compound	case	method	remark	result
extra O atom at an interstitial site near the amorphous HfO2/amorphous InGaZnO4 interface	3.2 Å into the amorphous HfO2 from interface 2, bonded to 1 Hf + 1 O at charge +2, bonded to 1 Ga + 2 In + 1 Zn at charge -2	TASK	one site in one model; a metastable level in HSE06; the defect moves or rebonds away from this site; its depth differs with its charge; the same calculation in HSE06 missed its lab check	transition level above valence band of amorphous InGaZnO4 (0/-1) 1.64 eV
corundum (Al2O3)	F(O), M_tot = 0 μ_B at q = +1, M_tot = 1 μ_B at q = 0	HISS + one-dimensional multiphonon theory with HSE06 coupling	one charge is never the lowest (negative U); from an extrapolated curve; other routes probably dominate; such values missed their lab check badly, and real capture can be far faster	direct multiphonon capture cross-section at 300 K (electron capture at charge +1) 5.7e-18 cm²